{"compound": "ordered Sn0.25Ge0.25Si0.5O2", "space_group": "Pmmm", "system": "+1.6% axial strain in the [010] direction", "method": "LDA", "theoretical min. direct gap [eV]": 1.943}